[harmonic transition-state theory on RPBE//rev-vdW-DF2] elementary step HI* → H* + I* on F/Ru(0001) (F precoverage 11.8 nm⁻²), 1.02 nm² cell (remark: the reactant is unbound in this method, so this means little): log10 of the forward rate constant in s⁻¹ at 200 °C = 7.1, log10 of the forward rate constant in s⁻¹ at 300 °C = 8.2, log10 of the forward rate constant in s⁻¹ at 400 °C = 8.9
[harmonic transition-state theory on rev-vdW-DF2] reaction Rh(EtCp)(cod)* → Rh(cyclo[CCH2CH2CHCHCH2CH2CH])(EtCp)* + H* on Rh(211) precovered with 1.1 (EtCp) per nm², 1.78 nm² cell, cod: 1,5-cyclooctadiene (remark: this method missed its lab check on clean surfaces' barriers; an adsorbate's ring lies on the surface, and has nearly left its metal; DFT didn't follow the whole path; may be too fast, as any rise to the separated fragments isn't counted): log10 of the forward rate constant in s⁻¹ at 200 °C = 9.9, log10 of the forward rate constant in s⁻¹ at 300 °C = 10.3, log10 of the forward rate constant in s⁻¹ at 400 °C = 10.6
[HSE06] missing As atom near the Al2O3/In0.5Ga0.5As(001) interface, As-terminated on the In0.5Ga0.5As side, 9.7 Å into the In0.5Ga0.5As from interface 1, the upper As-terminated (001) face of In0.5Ga0.5As against Al2O3, at a site bonded to 2 Ga + 2 In (remark: one site in one model; one charge is only metastable; not converged with the cell's size; this method missed its lab check; includes rebonding): offset ΔQ of the potential energy minima in the configuration coordinate diagram, +1/-1 = 11.9 amu^½ Å
[rev-vdW-DF2] Ru(cyclo[CCHCHCHCHCH]) adsorbed on Al/Ru-terminated RuAl(110) (remark: an adsorbate's ring lies on the surface, and has nearly left its metal): net atoms-in-molecules (AIM) charge of the adsorbate = -1.00 e, adsorbate-induced work function change, one adsorbate per 1.01 nm² = -0.70 eV, harmonic ν_max of the adsorbate = 3077 cm⁻¹